A Si dopant on an Al site in wurtzite aluminum nitride [P63mc] (net spin 1 μB at charge 0 and 0 μB at charge -1) was studied in r2SCAN meta-GGA (remark: one charge is never the lowest (negative U); this method missed its lab check), where its transition level above valence band (0/-1) equals 4.87 eV and its transition level below conduction band (0/-1) equals 0.04 eV.
Within HSE06 hybrid DFT, a Mo dopant on a Hf site in monoclinic hafnia (net spin 2 μB at charge 0 and 3 μB at charge -1) is found to have a transition level above valence band (0/-1) of 3.98 eV and a transition level below conduction band (0/-1) of 1.74 eV.
Ni on Mo's site in free-standing monolayer 2H-MoS2 was studied in r2SCAN+rVV10 (remark: such values missed their lab check), where its transition level above valence band (+1/0) equals 0.18 eV, its transition level below conduction band (+1/0) equals 1.59 eV, its transition level relative to the vacuum level (+1/0) equals -5.98 eV, its transition level above valence band (0/-1) equals 1.27 eV, its transition level below conduction band (0/-1) equals 0.50 eV and its transition level relative to the vacuum level (0/-1) equals -4.89 eV.
Within DD-r2SCAN, interstitial N in alpha-quartz silicon dioxide (net spin 0 μB at charge +1 and 1 μB at charge 0) (remark: a lower electronic state was found) is found to have a transition level above valence band (+1/0) of 3.75 eV and a transition level below conduction band (+1/0) of 6.83 eV.
Within HSE06 hybrid DFT, a substitutional Cr dopant in diamond cubic silicon [Fd-3m] (remark: may be too deep; less sure for a partly filled d or f shell; this method missed its lab check) is found to have a transition level above valence band (0/-1) of 0.91 eV and a transition level below conduction band (0/-1) of 0.23 eV.
An oxygen divacancy in α-quartz germania (in its lowest form at each charge) was studied in r2SCAN meta-GGA (remark: its two charges lie on unlike sites or axes; not checked against measurements), where its transition level above valence band (0/-1) equals 4.16 eV, its pressure coefficient of the transition level's height above the valence band (0/-1) equals 63 meV/GPa and its pressure coefficient of the transition level's depth below the conduction band (0/-1) equals -21 meV/GPa.
Within HSE06 + a hydrogenic model with r2SCAN's band mass, a Ge dopant on a Ga site in indium gallium zinc oxide [R3m] (remark: the host's gap may be too narrow; this method missed its lab check) is found to have a transition level above valence band (+1/0) of 3.01 eV and a transition level below conduction band (+1/0) of 0.03 eV.
A Ge dopant on a N site in beta-silicon nitride (on the N site with 3 Si neighbours at a mean 1.73 Å, net spin 0 μB at charge +1 and 1 μB at charge 0) was studied in HSE06 hybrid DFT (remark: one charge is never the lowest (negative U)), where its transition level above valence band (+1/0) equals 3.45 eV and its transition level below conduction band (+1/0) equals 2.31 eV.
A Ni dopant on a Si site in 4H-silicon carbide [P63mc] (on the hexagonal site of Si, net spin 1 μB at charge +1 and 2 μB at charge 0) was studied in DD-r2SCAN, where its transition level above valence band (+1/0) equals 0.52 eV and its transition level below conduction band (+1/0) equals 2.98 eV.
A Pd dopant on an Al site in corundum (aluminum oxide) was studied in HSE06 hybrid DFT (remark: less sure for a partly filled d or f shell; the host's gap may be too narrow), where its transition level above valence band (-2/-3) equals 6.66 eV and its transition level below conduction band (-2/-3) equals 1.45 eV.
A Ru dopant on a Zr site in monoclinic zirconium dioxide [P21/c] (net spin 0 μB at charge -2 and 1 μB at charge -3) was studied in r2SCAN meta-GGA (remark: one charge is never the lowest (negative U); one charge would lose its carrier to a band; this method missed its lab check), where its transition level above valence band (-2/-3) equals 4.18 eV and its transition level below conduction band (-2/-3) equals -0.02 eV.
Interstitial Au in cubic Y2O3 [Ia-3] was studied in HSE06 hybrid DFT (remark: a lower state may be missing; spin-orbit coupling matters here, and is left out; the carriers may be the host's own; less sure for a partly filled d or f shell; a charge may not be stable; an unsure finite-size correction; the host's gap may be too narrow; this method missed its lab check), where its transition level above valence band (+5/+4) equals 0.01 eV and its transition level below conduction band (+5/+4) equals 5.64 eV.